crystal	space group	theory	phonon-limited in-plane resistivity ρ_ab at 300 K [uOhm cm]	phonon-induced electrical resistivity in the c direction at 300 K [uOhm cm]	electron-phonon coupling strength λ	electron mean free path (EMFP) at 300 K [nm]
tetragonal CuNi4AlP	P4/mmm	DFT-r2SCAN	12.14	7.202	0.205	13.15